NbMoO5 in No. 129, N on the O site (next to 1 Nb), 1 of 20 replaced
functional: AM05
density of states within about 0.4 eV of the Fermi level: 0.263 states/eV per atom

YSiTe3 in No. 162, 2D sheet, 2 ML
functional: r2SCAN+D3(BJ)
ionization potential: 5.92 eV

Mo4C3 in No. 160
functional: r2SCAN meta-GGA
remark: doubtful: the average over energy may be far from the value at the Fermi level itself, and can even change the other way
density of states within about 0.4 eV of the Fermi level: 0.540 states/eV per atom

LiAlS2 in No. 122
functional: r2SCAN meta-GGA
volume: 19.7 Å³/atom

Ca2Zn7Ga in No. 115, Au on the Zn site (site 2 of 5), 14.3% Au doping
functional: HSE06 hybrid DFT
density of states within about 0.4 eV of the Fermi level: 0.365 states/eV per atom

Ag5Al in P4/mmm, neutral Al interstitial, 24-atom cell, Ag-rich
functional: AM05
remark: doubtful: it includes the strain energy of another functional's geometry
formation energy: 2.44 eV

Ca3Ir2Zn3 in No. 63, (001) slab, 22.2 Å thin film
functional: DFT-LDA
remark: doubtful: it includes the strain energy of another functional's geometry
surface energy: 1.31 J/m2

HfTi4Zn5 in No. 123
functional: HSE06 hybrid DFT
calculated band gap: 0.00 eV

Li2SrAg2P2 in R-3m
functional: DFT (PBEsol)
bulk modulus: 62 GPa

VPO4F in No. 15, neutral vanadium vacancy, 28-site supercell
functional: r2SCAN+D3(BJ)
net spin moment of the cell: 1 μB
largest spin moment on one atom: 0.271 μB

YScAlInN4 in No. 10
functional: PET-OMat-S+D3(BJ) (machine-learned potential)
bulk modulus: 187 GPa

ZnBi2F8 in No. 12
functional: HLE16
electron effective mass: 1.43 m_e

BiSb2Te4 in No. 166
functional: BEEF-vdW
volume: 35.2 Å³/atom

TlMnCl3 in No. 62, (001) slab, 7.2 Å thin film
functional: SevenNet-l3i5 (machine-learned potential)
surface energy: 0.10 J/m2

Co2Pt2NiAl, (010) thin film, roughly 7 angstroms thick, using the ordered phase's crystallographic axes, outermost aluminum atoms replaced by ruthenium
functional: DFT (PBEsol)
work function: 5.12 eV

TiMn2O6 in P-31m
functional: DFT (PBEsol)
remark: not the ground state
hole mass (harmonic mean over directions): 1.228 m_e
largest spin moment on one atom: 2.636 μB

NaSrBO3 in No. 14, neutral Sr vacancy, 48-site supercell
functional: HSE06 hybrid DFT
calculated widest gap near the Fermi level: 5.111 eV
calculated gap between filled and empty levels: 0.096 eV
net spin moment of the cell: 2 μB
largest spin moment on one atom: 0.223 μB

LaY2In6 in No. 191, (10-10) slab, 22.1 Å thin film
functional: HSE06 hybrid DFT
work function: 4.06 eV

Ag2GeTe3 in No. 9, Nb on the Ge site, 1 of 6 replaced
functional: HSE06 hybrid DFT
calculated widest gap near the Fermi level: 0.275 eV
calculated gap between filled and empty levels: 0.275 eV
net spin moment of the cell: 1 μB
largest spin moment on one atom: 0.676 μB
observed: undoped Ag2GeTe3 (phase not stated): band gap = 0.25 eV (electrical)

GaAl3BAs5 in No. 44, (100) slab, 7.7 Å thin film
functional: rMS-RPBEl
ionization potential: 4.96 eV

NbCoNiAl in No. 216, neutral Al antisite on the Ni site, 32-site supercell
functional: DFT (PBEsol)
mean outward shift of the defect site's first shell of neighbours: 0.072 Å
largest shift of a host atom: 0.080 Å

Sn5Ge11 in No. 115, neutral Sn vacancy (site 2 of 3), 32-site supercell
functional: AM05
net spin moment of the cell: 0.040 μB
largest spin moment on one atom: 0.002 μB

Mn3Co in No. 123
functional: DFT (PBEsol)
remark: doubtful
density of states within about 0.2 eV of the Fermi level: 0.918 states/eV per atom
mean Fermi velocity: 2.053 10⁵ m/s
spin polarisation near the Fermi level: 70.04 %
shear modulus (Hill average): 105.3 GPa
Young's modulus (Hill average): 268.4 GPa
elastic constant C11: 291.6 GPa

Ta8Pt in No. 139, (100) slab, 4.8 Å thin film
functional: r2SCAN meta-GGA
work function: 3.69 eV